{"compound": "TaNb₅C₂N₄", "space_group": "#1", "system": "neutral N vacancy defect (site 3 of 4), 24 atoms per supercell, pure elements as reference", "method": "DFT-PBEsol", "E_f [eV]": 2.73}